DFT results

DFT-PBEsol predicts that Ba₃GeO₅ (P4̄3m) has a Poisson's ratio νH in the Hill approximation of 0.359, a polycrystalline longitudinal sound velocity of 4.455 km s⁻¹, a polycrystalline transverse sound velocity of 2.090 km s⁻¹ and a Debye characteristic temperature from elastic data of 263.6 K.
rVV10 predicts that ordered Sn₀.₄Ge₀.₆S₀.₄Te₀.₆ (Cm) (remark: doubtful: it includes the strain energy of another functional's geometry) has a ΔHf of -0.24 eV atom⁻¹.
r²SCAN+rVV10 predicts that YTeBr (Pmmn) ((001) in-plane biaxial strain of -1%) has an average volume per atom of 34.2 Å3/atom.
DFT-r2SCAN gives TiRh₂Al₃ (P4/mmm) a DOS within ~0.2 eV of EF of 0.397 states/eV per atom, an unscreened plasma energy averaged over polarisation directions of 3.717 eV, a bare in-plane plasma frequency ωp,ab of 3.768 eV, an ωp ∥ c of 3.613 eV, a direction-averaged ρλ of 16.47 10⁻¹⁶ Ω m² and a basal-plane ρλ of 15.66 10⁻¹⁶ Ω m².
optB86b-vdW predicts that Pt₂CuIn (Cmmm) has a DOS within ~0.2 eV of EF of 0.303 states/eV per atom and a mean carrier speed at the Fermi energy of 7.934 10⁵ m/s.
DFT-PBEsol gives LaCuAl (P6̄2m) a ρ(300 K) of 94.7 uOhm cm.
DFT-r2SCAN predicts that Ga3BN2P2 (P-4m2) has an average electron effective mass of 0.19 m₀.
DFT-r2SCAN predicts that WZnAl₂ (I4̄m2) has an average volume per atom of 14.5 Å3/atom.